TiNiSi4 (space group P4/mmm); MACE-MPA-0 (machine-learned potential); formation energy -0.31 eV per atom
Al4AsPN2 (space group P-42m); PET-OMAD-S (machine-learned potential); formation energy -0.68 eV per atom
BiInMn3Ti3 (space group Amm2); DFT-PBEsol (remark: doubtful); formation energy 0.06 eV per atom
ordered Mg0.5Cd0.25Zn0.25O (space group P3m1), P3m1 order with 20% unlike pairs; DFT-PBE; formation energy -1.91 eV per atom